Computed values

| Crystal | Symmetry | Theory | Cell volume per atom [Å3/atom] |
|---|---|---|---|
| TaNiAl6 | C2 | HSE | 15 |